Computed values

According to PBEsol, cubic cesium lead trifluoride (+1% uniaxial strain along [001]) (remark: without LO-TO splitting) has a highest zone-center phonon frequency of 164 cm-1.
According to SevenNet-l3i5+D3(BJ) (machine-learned potential), Al3 Lu1 O6 in R-3, rhombohedral has a formation energy of -3.2 eV/atom.